copper gallium germanide (Cu4GaGe) (space group Imma, orthorhombic) / PBEsol / heat of formation: -0.05 eV atom⁻¹
intermetallic Ti3RePd10Cu2 (space group Pmmm, orthorhombic) / r2SCAN / magnetization M: 0.32 Bohr magnetons per atom
CdZnSi2P4 (space group I-4), Hg substituting for Zn, 1 in 5 / r²SCAN+D4 / computed widest band gap in the vicinity of the Fermi level: 1.621 eV / computed HOMO-LUMO gap: 1.621 eV
zinc blende aluminum arsenide (space group F-43m, cubic), (110) slab, thickness t = 12.1 Å / TPSS / IP: 5.41 eV [lab value: AlAs (F-43m): ionisation energy 6 eV]
Mg2Zn4SSe5 (space group P3m1), neutral Zn-on-Mg antisite (site 1 of 2), 48-atom cell, from the pure elements / PBEsol / E_f: 1.05 eV
CrCu8 (space group I4/mmm) / r2SCAN / heat of formation: 0.07 eV atom⁻¹
intermetallic IrRhZnAl (space group F-43m, cubic) / OFR2 (remark: doubtful: it includes the strain energy of another functional's geometry) / heat of formation: -0.70 eV atom⁻¹
intermetallic Ta2Ru5Co (space group P4/mmm, tetragonal) / r2SCAN / cell volume per atom: 14.1 Å3/atom
UCoP2 (space group P4/nmm), (100) surface, 5.5 Å film / BEEF-vdW / magnetization M: 0.53 Bohr magnetons per atom
silver copper phosphide (AgCu5P) (space group P4/mmm, tetragonal), v(Cu)^{0} defect (12-fold site), 28-atom supercell, referenced to the pure elements / GAM (remark: doubtful: it includes the strain energy of another functional's geometry) / E_f: 1.28 eV
intermetallic Ru3Pt2Ag (space group Cm, monoclinic) / r2SCAN / near-Fermi-level density of states (DOS, window half-width ≈ 0.2 eV): 1.064 states/eV per atom
yttrium gallium silicide (Y3GaSi3) (space group Imm2, orthorhombic), v(Si)^{0} defect (7-fold site), 35-atom supercell, referenced to the pure elements / r2SCAN / E_f: 2.41 eV
Sn3Si4Ge7 (space group Imm2) / optB88-vdW / computed HOMO-LUMO gap: 0.170 eV
BaMgAuZn (space group R3m), (11-20) surface, 7.0 Å film / PBEsol / surface energy γ: 0.72 J/m2
niobium tungsten titanium carbide (Nb2WTiC4) (space group R3m, rhombohedral), v(C)^{0} defect (next to 6 Nb), 32 atoms/cell / HSE06 / near-Fermi-level density of states (DOS, window half-width ≈ 0.4 eV): 0.274 states/eV per atom
CuCdGaS3 (space group Cm), P substituting for S (next to 2 Cd, 1 Cu and 1 Ga), 1 in 18 / LDA (remark: doubtful: it includes the strain energy of another functional's geometry) / substitution energy E_sub: 1.71 eV